Computed values

compound; space group; system; method; difference between the largest and the smallest expansion along the cell's axes, from 300 K to 1200 K, in dynamics under a universal potential [10⁻⁶/K]
PdHf4; No. 139; temperature: 1200; PET-MAD; 3.1